Computed values

[HSEsol] GaCuPdIr in F-43m, Sn_Ga, 1 in 8: density of states N(E) averaged over approximately EF ± 0.4 eV = 0.214 states/eV per atom
[r²SCAN] Al4GaFe7 in P-3m1: density of states N(E) averaged over approximately EF ± 0.4 eV = 0.597 states/eV per atom, electron spin polarization in an energy window around EF = -39.02 %, maximum atom-resolved spin moment = 2.511 μ_B
[HISS] PdMoTa2 in P4/mmm, W_Ta, 1 in 16: density of states N(E) averaged over approximately EF ± 0.4 eV = 0.592 states/eV per atom
[r²SCAN+rVV10+SOC] Al4Ga2N5As in Cm, Al_Ga^{0} (next to 4 N), 24-atom cell: density of states N(E) averaged over approximately EF ± 0.4 eV = 0.030 states/eV per atom